amorphous InGaZnO4, O atom (of a hydroxyl; neighbours Ga at 1.84 Å (which has 4 O), In at 2.12 Å (5 O); H at 1.042 Å; 1.04 Å from the defect) at interstitial H (charge +1; as a hydroxyl; nearest metals Ga at 2.3 Å, In at 2.7 Å, In at 2.8 Å, Ga at 2.8 Å and In at 3.0 Å) by r2SCAN with half a core hole (remark: such values missed their lab check; a learned potential made the glass) → shift of the onset of the O K-edge absorption (relative to the same atom without the defect) 1.68 eV, shift of the centroid of the O K-edge absorption (relative to the same atom without the defect) 1.38 eV